First-principles data

* InSnSeCl (space group Pmn21): r2SCAN meta-GGA density-of-states mass of the electrons 0.37 mₑ, electron mass in the lightest direction 0.14 mₑ, electron mass in the heaviest direction 0.45 mₑ, electrons' distance to the next band at their edge 0.86 eV, density-of-states mass of the holes 1.03 mₑ, hole mass in the lightest direction 0.16 mₑ
* ordered MnI1.5Br0.5 (space group P3m1): r2SCAN+rVV10 density-of-states mass of the electrons 4.12 mₑ, electron mass in the lightest direction 0.90 mₑ, electrons' distance to the next band at their edge 0.93 eV, density-of-states mass of the holes 2.33 mₑ, hole mass in the lightest direction 1.09 mₑ, holes' distance to the next band at their edge 0.00 eV
* Ga2AsSeBr (space group Cmc21): r2SCAN meta-GGA density-of-states mass of the electrons 0.22 mₑ, electron mass in the lightest direction 0.18 mₑ, electron mass in the heaviest direction 0.29 mₑ, electrons' distance to the next band at their edge 0.25 eV, density-of-states mass of the holes 1.92 mₑ, hole mass in the lightest direction 0.33 mₑ
* Rb2CuSbCl6 (space group Fm-3m): r2SCAN+rVV10 density-of-states mass of the electrons 0.95 mₑ, electron mass in the lightest direction 0.38 mₑ, electron mass in the heaviest direction 0.38 mₑ, electrons' distance to the next band at their edge 2.21 eV, density-of-states mass of the holes 1.14 mₑ, hole mass in the lightest direction 0.43 mₑ
* chalcopyrite silver gallium selenide (space group I-42d): r2SCAN+rVV10 density-of-states mass of the electrons 0.10 mₑ, electron mass in the lightest direction 0.10 mₑ, electron mass in the heaviest direction 0.11 mₑ, electrons' distance to the next band at their edge 1.84 eV, density-of-states mass of the holes 0.64 mₑ, hole mass in the lightest direction 0.32 mₑ
* InNbO3 (space group R-3): r2SCAN+rVV10 density-of-states mass of the electrons 8.44 mₑ, electron mass in the lightest direction 2.03 mₑ, electron mass in the heaviest direction 2.31 mₑ, electrons' distance to the next band at their edge 0.36 eV, density-of-states mass of the holes 0.70 mₑ, hole mass in the lightest direction 0.45 mₑ
* Zr2PNI2 (space group P21/m): r2SCAN+D4 density-of-states mass of the electrons 1.20 mₑ, electrons' least distance to the next band, among the states near their edge 0.62 eV, electron mass in the lightest direction 0.27 mₑ, electrons' distance to the next band at their edge 0.76 eV, density-of-states mass of the holes 0.72 mₑ, holes' least distance to the next band, among the states near their edge 0.07 eV
* Pb3O2Br2 (space group Pnma): r2SCAN+rVV10 density-of-states mass of the electrons 0.97 mₑ, electron mass in the lightest direction 0.21 mₑ, electron mass in the heaviest direction 3.89 mₑ, electrons' distance to the next band at their edge 0.33 eV, density-of-states mass of the holes 8.35 mₑ, hole mass in the lightest direction 1.87 mₑ